HSE run on ordered Hf0.5Zr0.5O2 [Pc, no. 7], Ta-N pair (Ta_{Hf}–N_{O}), polar orthorhombic phase, Hf and Zr in alternate (001) planes, charge -1, spin 1/2, on the O site with 2 Hf and 2 Zr at a mean 2.19 Å, about C1 symmetry, nucleus: O with 1 Ta at 2.07 Å, 1 Zr at 2.13 Å and 1 Hf at 2.15 Å, 2.07 Å from the atom with the most spin finished: isotropic ¹⁷O hyperfine coupling a = 4.35 MHz, axial ¹⁷O hyperfine coupling b (A∥ = a + 2b) = -2.81 MHz, quadrupole coupling eQVzz/h of ¹⁷O = 2.41 MHz, field-gradient asymmetry η = 0.28, net spin on the atom (in its Voronoi cell) = 0.034 electrons, net s spin on the atom (in its PAW sphere) = -0.001 electrons
r2SCAN+rVV10 run on AlN in the flat-layer P6_3/mmc-type hexagonal structure (planarity imposed), with Ga on 12.5% and Lu on 12.5% of cation sites, stress-free, Al36Ga6Lu6N48 SQS supercell, one configuration finished: effective coordination number of Al = 4.5, mean bond length of Al = 1.957 Å, effective coordination number of Lu = 4.8, mean bond length of Lu = 2.166 Å, effective coordination number of Ga = 4.6, mean bond length of Ga = 2.017 Å
r2SCAN with a full core hole run on a-InGaZnO (In:Ga:Zn = 3:1:1), O atom (neighbours Zn at 1.93 Å (which has 4 O), In at 2.10 Å (5 O), In at 2.18 Å (6 O), In at 2.22 Å (6 O)), pristine structure from quench run 5, 1 eV line broadening, absolute energy scale set by the measured peak of ZnO (remark: not checked against measurements; a learned potential made the glass) finished: peak cross-section of the O K-edge absorption (1st of 3 peaks) = 1.11 Mb, peak cross-section of the O K-edge absorption (2nd of 3 peaks) = 0.80 Mb, peak cross-section of the O K-edge absorption (3rd of 3 peaks) = 0.78 Mb
RPBE on rescaled r2SCAN geometries run on IrO2 (iridium dioxide) [P42/mnm, no. 136], bound C–vacancy pair, with the vacancy on the O site, (remark: not checked against measurements) finished: log10 of the vacancies per host atom needed to trap half of the C (100 °C) = -57.0, log10 of the vacancies per host atom needed to trap half of the C (400 °C) = -31.6, log10 of the vacancies per host atom needed to trap half of the C (800 °C) = -19.7
HISS run on oxygen vacancy near the a-SiO2/β-Ga2O3(-201) interface, 6.1 Å into the β-Ga2O3 from interface 1, at a site bonded to 4 Ga, Fermi level at the VBM of β-Ga2O3, against O2 molecules (remark: one site in one model; not converged with the cell's size; not checked against measurements) finished: formation energy (charge +2) = -2.67 eV
transition-state theory with Eckart tunneling on PBE0-D3(BJ)//ωB97X-D3(BJ) run on gas-phase ligand exchange Ti(CH3CH(CH3)O)4 + Si2H6 → TiH(CH3CH(CH3)O)3 + CH3CH(CH3)OSiH2SiH3 (remark: not checked against measurements) finished: log10 of the rate constant in cm³ molecule⁻¹ s⁻¹ (100 °C, high-pressure limit) = -22.2, log10 of the rate constant in cm³ molecule⁻¹ s⁻¹ (200 °C, high-pressure limit) = -20.9, log10 of the rate constant in cm³ molecule⁻¹ s⁻¹ (300 °C, high-pressure limit) = -20.0, log10 of the rate constant in cm³ molecule⁻¹ s⁻¹ (400 °C, high-pressure limit) = -19.3
RPBE on r2SCAN+rVV10 geometries run on shorted FeCAP made of (001)-oriented Pca21 Hf0.5Zr0.5O2 and W(110) electrodes, 8 cation planes thick, ordered alloy, bcc W strained to fit the film, abrupt single-domain model, polarization counted from cubic fluorite, with Mo in place of all the outermost cations and 1 O added for each outermost cation at its top interface (remark: not checked against measurements; sensitive to spin) finished: difference between the polarities in the two interfaces' mean electron barrier (polarized up minus down) = -0.22 eV
RPBE//rev-vdW-DF2 run on PF3 adsorbed on Al/Ru-terminated RuAl(110) (remark: the same calculation in rev-vdW-DF2 missed its lab check on binding energies) finished: harmonic free energy of adsorption at 10 Pa (200 °C) = -0.23 eV, harmonic free energy of adsorption at 10 Pa (300 °C) = 0.02 eV, harmonic free energy of adsorption at 10 Pa (400 °C) = 0.26 eV
rev-vdW-DF2 run on SiH4 adsorbed on the CH3O-precovered Si-terminated TaSi2(10-12) surface (7.9 CH3O/nm²), 1.53 nm² of surface per periodic cell (remark: the surface itself rearranges; the layer rearranges into a lower form than its reference; an adsorbed state may be short-lived; it may split as it lands; the layer has a lower arrangement that the search missed; the search may have missed a lower arrangement of the layer; may include a further rebuilding of the surface) finished: Si-H bond length within the adsorbate = 1.49 Å
HISS run on anatase titania [I41/amd, no. 141], Mg substitutional on Ti, total spin moment of 2 μB in the +2 charge state and 1 μB in the +1 charge state (remark: the same atoms are lower as another defect; such values missed their lab check) finished: vertical emission energy if radiative (electron capture at charge +2) = 1.69 eV
r2SCAN+rVV10 run on low-cristobalite SiO2(101) (single-silanol coverage: 4.9 nm⁻²), loss peak (mostly the symmetric C-H stretch of CH3 bonded to Si) in the infrared difference spectrum (after less before, reacting groups only, field normal to the surface, 20 cm-1 line width) of the step O-SiMe3* + GaMe3 → O-GaMe2* + SiMe4 (earlier: SiMe3(NMe2) binds at O-H and loses NMe2 as HNMe2), cell covering 1.6 square nanometres (remark: such values missed their lab check in r2SCAN+rVV10; the product may have lower forms) finished: harmonic wavenumber = 3007 cm-1
r2SCAN+rVV10 run on amorphous Si2N2O surface with 1.7 NH2/nm², 3.4 OH/nm² and 3.4 NH/nm², etch step (*N)(*O)2SiF + HCl(g) → (*N)(*O)SiClF + *OH (HCl breaking the Si-O back bond), bond cleavage at the Si initially bound to F (1.59 Å), O (1.62 Å), O (1.62 Å) and N (1.70 Å), the broken bond being 1.62 Å long, 1.18 nm² cell (remark: its edge-sharing tetrahedra may be unusually reactive; one patch of a glass that a learned potential made; one site of one small amorphous model; the surface is metastable, as it has a lower form) finished: change in the cell's outward dipole (with the products adsorbed, from the surface before the step) = 0.07 e Å
a mean-field microkinetic model on r2SCAN+rVV10//rev-vdW-DF2 (worse than guessing on published processes) run on thermal ALD of W on W(110) from WCl6, then N2H4, doses: 10 Pa for 2 s then 100 Pa for 10 s, with 5 s purges (remark: this model missed its lab check; saturation is unsure, as dense layers rebuild the surface; no growth of W, with solid WCl3 favoured; that may be false, as this functional puts deposition too far uphill) finished: net W growth per cycle (200 °C) = 0.00 atoms/nm²
HSE run on cubic boron arsenide, C in an interstitial position, ground-state configuration along the migration path (remark: not checked against measurements) finished: relaxation volume (charge -2, Fermi level at the valence band top) = 11.1 Å³, relaxation volume (charge -2, Fermi level at the conduction band bottom) = 13.3 Å³
HISS run on a W vacancy near the interface of amorphous HfO2 on monolayer WS2, 3.1 Å into the monolayer WS2 from interface 2, at a site bonded to 6 S, Fermi level at the VBM of monolayer WS2, against bcc W (remark: one site in one model; includes a wider rearrangement of the stack; not converged with the cell's size; a hybrid's energy for a metal is a doubtful reference; not checked against measurements) finished: formation energy (charge +3) = 5.96 eV
r²SCAN run on substitutional C on an O site near the amorphous HfO2/amorphous InGaZnO4 interface, a-InGaZnO4 side of interface 1, d = 3.1 Å (remark: one site in one model; one charge is only metastable; the glass itself may hold the carrier; includes a wider rearrangement of the stack; an unsure charge correction; its depth differs with its charge; the same calculation in HSE06 missed its lab check) finished: transition level above valence band of amorphous InGaZnO4 (+6/+4) = 2.44 eV, transition level above valence band of amorphous InGaZnO4 (+6/+2) = 2.18 eV